Computed values

At the r²SCAN+rVV10 level, CuNi(CN2)2 (P2_1/c, no. 14) shows a volume of 9.9 Å³/atom. Experimentally, ScAl2 (Fd-3m) has a density of 3.017 g/cm³ (X-ray density). According to r2SCAN, C15 ScAl2 (Fd-3m, no. 227) has a density of 3.05 g/cm³, a cohesive energy of 4.27 eV/atom and a states at Fermi level of 0.568 per eV per atom.